DFT results

Compound  Symmetry  Case  Functional  K0 [GPa]
Cu7Pb  I4/mmm, tetragonal  -  DFT (r2SCAN)  126
Fe7Ni3  C2/m  -  DFT (PBEsol)  127
KTl3I4  Cmmm  -  DFT (PBEsol)  16
Mg2NiCu  Fm-3m, cubic  -  MACE-MPA-0 (machine-learned potential)  73
Co2Ag  I4/mmm  -  PET-OMat-S (machine-learned potential)  130
YFeIn  C2/m, monoclinic  -  DFT (r2SCAN)  68
TaCoIrNi  Pmmm, orthorhombic  -  DFT (LDA)  303
Cd6S2Se3Te  Cm, monoclinic  -  Stillinger-Weber (force field)  54
Sr3PbH2  Cmcm, orthorhombic  keeping the Ca3PbH2 lattice  SevenNet-l3i5 (machine-learned potential)  50
Hg3Cd5S7Se  P3m1, trigonal  -  PET-MAD-S 1.6 (machine-learned potential)  56
MnPt6In  P4/mmm, tetragonal  -  SevenNet-0 (machine-learned potential)  201
AuIn3Sb2Te2  P-4m2, tetragonal  -  DFT (PBEsol)  46
SnGe2  C2221  -  DFT (r2SCAN)  51
Ag3Cd  Pm-3m, cubic  -  DFT (PBEsol)  107
FeIr3Ni2  Cmmm  on the lattice of FeCo3Ni2  DFT (r2SCAN)  528
Pb5Sn2Se2Te5  R3m, rhombohedral  -  SevenNet-l3i5 (machine-learned potential)  40